Calculated properties

Compound, Space group, System, Method, Density of states within about 0.2 eV of the Fermi level [states/eV per atom], Energy relative to the unstrained cell [meV/atom], "Uniaxial stress, positive in tension [GPa]"
Zr2S3, C2/m, under uniaxial strain of -1.5% in the [100] direction, GFN1-xTB (tight binding), 2.700, 0.783, -0.874